Q: What does r²SCAN+rVV10 give for a neutral O vacancy (6-fold site) in Ba3GaO5 [I4/mcm] (36-atom cell)?
A: The D(E) averaged from about 0.4 eV below to about 0.4 eV above E_F is 0.666 states/eV per atom.

Task: estimate the GGA-PBEsol result for TiSiO4 [P-421m].
Answer: calculated min. direct gap 1.582 eV

Q: What does GGA-PBEsol give for the (10-10) surface plane of PdCoSb2 [P-3m1] (6.8-Å-thick slab)?
A: The electron work function is 4.60 eV.

Q: What does r²SCAN give for the (010) surface plane of Sc6SiTe5 [C2/m] (6.1-Å-thick slab)?
A: The surface formation energy is 0.64 J m-2.

Task: estimate the SOGGA result for a 2D form of UO2F2 [R-3m] (thickness of 4 layers).
Answer: calculated min. direct gap 2.334 eV

Q: What does vdW-DF-C09 give for Al substituting for B in BaIr2BP [I4mm] (1 in 5) (remark: doubtful: it includes the strain energy of another functional's geometry)?
A: The substitutional energy is -0.22 eV.

Task: estimate the rVV10 result for a 2D form of Pb2SrO2Cl2 [C2/m] (layer count 1).
Answer: average electron effective mass 0.51 m₀

Q: What does r²SCAN give for CdRbK3P2 [R3m]?
A: The formation enthalpy is -0.46 eV per atom.